First-principles data

Ca<sub>4</sub>Au<sub>3</sub>Al (space group Pmm2, #25); r²SCAN; cell volume per atom: 25.9 Å3/atom
CsRbCuF<sub>4</sub> (space group Cmcm, #63); r²SCAN shifted to the HSE06 gap; static refractive index n(0): 1.53; high-frequency relative permittivity: 2.34; refractive index n (λ = 589 nm): 1.55; double refraction at long wavelengths: 0.044; birefringence at 589 nm: 0.066; Abbe number: 34